{"formula": "Zr₂HfO(31-2) surface", "sg": "No. 15", "xc": "DFT-LDA", "work function Φ [eV]": 3.95}
{"formula": "RuCoNb(211) surface", "sg": "No. 74", "xc": "r2SCAN meta-GGA", "work function Φ [eV]": 4.52}
{"formula": "Rh₃Fe₄(21-37) surface", "sg": "No. 166", "xc": "r2SCAN meta-GGA", "work function Φ [eV]": 4.31}
{"formula": "ReCrV₂(111) surface", "sg": "No. 225", "xc": "r2SCAN meta-GGA", "work function Φ [eV]": 3.85}
{"formula": "SnTbGe(010) surface", "sg": "No. 63", "xc": "r2SCAN meta-GGA", "work function Φ [eV]": 4.26}
{"formula": "Sc₃S₂(01-15) surface", "sg": "No. 166", "xc": "r²SCAN+rVV10", "work function Φ [eV]": 3.16}
{"formula": "Al₂PdSr₂(110) surface", "sg": "No. 15", "xc": "r2SCAN meta-GGA", "work function Φ [eV]": 2.54}
{"formula": "Rh₄Fe₃Si(01-15) surface", "sg": "No. 166", "xc": "r2SCAN meta-GGA", "work function Φ [eV]": 4.45}
{"formula": "Rh₄FeSi₂(103) surface", "sg": "No. 62", "xc": "r2SCAN meta-GGA", "work function Φ [eV]": 4.59}
{"formula": "LaSc2Si4", "sg": "Immm", "case": "(110) surface", "xc": "r2SCAN meta-GGA", "work function Φ [eV]": 3.79}
{"formula": "Dy₂AsSe(010) surface", "sg": "No. 59", "xc": "r²SCAN+rVV10", "work function Φ [eV]": 2.90}
{"formula": "ScPr₂Si₂(221) surface", "sg": "No. 127", "xc": "r2SCAN meta-GGA", "work function Φ [eV]": 3.15}
{"formula": "ZrTi2", "sg": "P6/mmm", "case": "(11-22) surface", "xc": "r2SCAN meta-GGA", "work function Φ [eV]": 3.72}
{"formula": "Pt₄La₄Sr(100) surface", "sg": "No. 87", "xc": "r2SCAN meta-GGA", "work function Φ [eV]": 2.92}
{"formula": "TiScO(001) surface", "sg": "No. 129", "xc": "r2SCAN meta-GGA", "work function Φ [eV]": 1.59}
{"formula": "La2Pd4Al3", "sg": "Cmce", "case": "(041) surface", "xc": "r2SCAN meta-GGA", "work function Φ [eV]": 3.43}
{"formula": "Cu₂PtSc(221) surface", "sg": "No. 123", "xc": "r2SCAN meta-GGA", "work function Φ [eV]": 4.06}
{"formula": "Cu₂TmSi₂(101) surface", "sg": "No. 139", "xc": "r2SCAN meta-GGA", "work function Φ [eV]": 3.30}
{"formula": "dihafnium silicide(103) surface", "sg": "No. 140", "xc": "DFT-LDA", "work function Φ [eV]": 4.02}
{"formula": "iridium monoboride(11-21) surface", "sg": "No. 187", "xc": "DFT (PBEsol)", "work function Φ [eV]": 5.08}
{"formula": "In₇Ir₂La(105) surface", "sg": "No. 139", "xc": "r2SCAN meta-GGA", "work function Φ [eV]": 3.86}
{"formula": "BiSnKCs(120) surface", "sg": "No. 57", "xc": "r²SCAN+rVV10", "work function Φ [eV]": 1.86}
{"formula": "Zr3P", "sg": "P42/n", "case": "(120) surface", "xc": "DFT (PBEsol)", "work function Φ [eV]": 3.61}
{"formula": "Ti₅Si₃C(10-10) surface", "sg": "No. 193", "xc": "DFT (PBEsol)", "work function Φ [eV]": 4.59}